Calculated properties

YLi2RbCl6 [R-3], lattice parameters set to RbLi2BiCl6 values by DD-RSH-CAM -> calculated energy band gap 9.1 eV
InLiLaCa [P42/mmc] by PBEsol -> density of electronic states g(E) within roughly 0.4 eV on either side of the Fermi level 0.791 states/eV per atom, energy relative to the ordered F-43m structure 22.48 meV per atom